Calculated properties

When a (10-10) film of ordered Ta0.5Nb0.5C (about 8 Å thick, with Si for the outermost C) is calculated with PBEsol, the mean NN distance is 2.255 angstrom, the thickness t measured between outermost atomic centres is 8.399 angstrom and the separation between a replacement atom and the closest atom in the rest of the thin film is 2.624 angstrom. We ran PET-OMAD-S+D3(BJ) (machine-learned potential) on the (100) surface of HfO2 in P42/nmc (7.1 Å film) and found that its surface energy per unit area is 1.65 J m⁻². We ran PBEsol on Zn on the Tl site (Zn_Tl) in Li-Mg-Tl compound Li2MgTl in Fm-3m (12.5% Zn) and found that its lattice parameter a is 6.631 angstrom, its avg. dopant–NN distance (8 neighbors) is 2.829 angstrom and its ΔV/V (per-atom volumes) is -1.647 %. When Al on the Si site (Al_Si) (site 4 of 4) in titanium tantalum silicide TiTaSi4 in C2 (1 in 20) is calculated with PET-OMAD-S (machine-learned potential), the energy of substitution is 0.04 eV. We ran MACE-MPA-0 (machine-learned potential) on Mo substituting for Ti (site 2 of 2) in WTi3C4 in R-3m (1 in 12) and found that its energy of substitution is 1.41 eV. When a sheet of CaBiS2F in P4/nmm (1 layer) is calculated with PBE+D3, the computed E_gap is 0.72 eV. When the (10-11) surface of Sr-In compound SrIn2 in P63/mmc (7.6 Å film) is calculated with RPBE+D3, the computed E_gap is 0.00 eV. Experimentally, CrBr3 (R-3) has a = 6.26, c = 18.2 Å (hexagonal cell) and a density of 4.68 g/cm³ (hexagonal, 298 K). When rhombohedral chromium tribromide is calculated with r2SCAN+rVV10, the lattice parameter a is 6.327 angstrom, the cell parameter along the c axis is 18.32 angstrom, the crystallographic density D_x is 4.575 g/cc, the mean NN distance is 2.503 angstrom and the avg. interlayer spacing is 6.108 angstrom.